First-principles data

Within DFT (PBE), hexagonal boron nitride (-2.4% uniaxial strain along [11-20]) is found to have a calculated bandgap of 3.56 eV. In the lab, unstrained BN (hexagonal, P63/mmc) shows a band gap of 5.97 eV (single crystal). Within DFT-LDA, α-bismuth (-1.5% biaxial strain in the (0001) plane, other dimensions held) is found to have a calculated bandgap of 0.00 eV. In the lab, unstrained Bi (R-3m) shows a smallest direct gap of 0.01 eV (0 K, L-point gap of a semimetal, indirect band overlap).